Simulation summary

Q: What does mBJ give for TlCaNaGe [F-43m, cubic] (remark: doubtful: the gap is so narrow that the bands may be inverted)?
A: The directionally averaged hole effective mass (harmonic mean) is 0.094 m₀.

Task: estimate the HSE06 result for RbNiO6I [P312] (at 1.5 GPa).
Answer: theoretical direct gap Eg,dir 3.269 eV and 50th-percentile optical transition energy 6.644 eV

Task: estimate the r2SCAN result for RhNiRu4Ta2 [P4/mmm, tetragonal].
Answer: theoretical band gap 0.0 eV

Q: What does PBEsol give for Zn3Mg2S5 [Imm2, orthorhombic] (+0.5% [010] uniaxial strain)?
A: The mean atomic volume is 21 Å^3/atom.

Task: estimate the SevenNet-l3i5 (machine-learned potential) result for ZnLi2GeS2Se2 [Fmm2, orthorhombic].
Answer: mean atomic volume 22 Å^3/atom

Q: What does r2SCAN give for Rb2GeSb2 [Ibam, orthorhombic]?
A: The polycrystalline transverse sound velocity is 1.327 km s⁻¹ and the Debye temperature (elastic) is 128.5 K.

Q: What does LAK give for GaAgSTe [Ima2, orthorhombic] (under an applied pressure of 4.5 GPa)?
A: The directionally averaged hole effective mass (harmonic mean) is 0.744 m₀.

Q: What does HISS give for Hg2Mg2Sr [I4/mmm, tetragonal] ((100) biaxial strain, ε = +2.4%) (remark: doubtful: the k-mesh, or the interpolation on it, may be too coarse)?
A: The mean density of states in a window of roughly ±0.2 eV centred on EF is 0.506 states/eV per atom, the strain energy Es is 6.927 meV atom⁻¹ and the mean in-plane stress σ∥ (positive = tensile) is 0.236 GPa.

Q: What does SevenNet-l3i5 (machine-learned potential) give for ZrCa2O4 [I4/mmm, tetragonal] (remark: without LO-TO splitting)?
A: The highest Γ-point phonon frequency is 632 1/cm.

Q: What does HSE06 give for ZrTiCN [R3m, rhombohedral] (-1.6% [1-100] uniaxial strain)?
A: The mean density of states in a window of roughly ±0.2 eV centred on EF is 0.241 states/eV per atom and the Fermi velocity averaged over the Fermi surface is 8.165 10⁵ m/s.

Task: estimate the HSE06 result for Ba3Hf2Se7 [I4/mmm].
Answer: formation enthalpy -1.9 eV atom⁻¹

Q: What does DD-r²SCANH give for copper(I) dicyanamide (CuC2N3) [Cmcm, orthorhombic]?
A: The theoretical band gap is 4.2 eV.

Q: What does PBEsol give for AlGa5N4Sb2 [P3m1, trigonal]?
A: The mean atomic volume is 16 Å^3/atom.

Q: What does PBEsol give for CaSr2BaS4 [Cmmm, orthorhombic] (remark: doubtful)?
A: The effective mass of electrons is 0.41 m₀.

Task: estimate the WC result for CuAg2S2 [P21/c, monoclinic] (under an applied pressure of 16 GPa).
Answer: mean density of states in a window of roughly ±0.2 eV centred on EF 0.341 states/eV per atom

Task: estimate the r2SCAN result for SrHOI [C2/m].
Answer: bulk modulus B0 25 GPa